Formula, Case, Functional, Remark, Result
bare Pt(111), "one impact of a neutral 14.3 eV Xe atom, incident at 45° from the normal, on a line that passes 1.08 Å from Pt at the top and 1.87 Å from Pt at the top, slab at 0 K, depths below the host's highest atom, negative above it", r2SCAN molecular dynamics, "one trajectory, not a mean", slab kinetic energy at 1.3 fs 0.00 eV; slab kinetic energy at 16.5 fs 0.00 eV; slab kinetic energy at 30.6 fs 0.00 eV; slab kinetic energy at 44.8 fs 0.00 eV; slab kinetic energy at 59 fs 0.01 eV; slab kinetic energy at 73.9 fs 0.12 eV
"Si(100)-(2×1), with one Cl on each dimer atom", "one impact of a neutral 25 eV Ar atom, incident along the normal, on a line that passes 0.51 Å from Cl 1.9 Å above the top and 0.27 Å from Si at the top, slab at 0 K, depths below the host's highest atom, negative above it", r2SCAN molecular dynamics, "one trajectory, not a mean", slab kinetic energy at 284 fs 8.63 eV; slab kinetic energy at 452 fs 6.36 eV
bare W(100) surface, "one impact of a neutral 8 eV He atom, incident along the normal, on a line that passes 1.08 Å from W at the top and 1.44 Å from W 1.5 Å below the top, slab at 0 K, depths below the host's highest atom, negative above it", r2SCAN molecular dynamics, "one trajectory, not a mean", slab kinetic energy at 0.7 fs 0.00 eV; slab kinetic energy at 4 fs 0.00 eV; slab kinetic energy at 7.3 fs 0.00 eV; slab kinetic energy at 10.7 fs 0.00 eV; slab kinetic energy at 14.7 fs 0.04 eV; slab kinetic energy at 19.2 fs 0.16 eV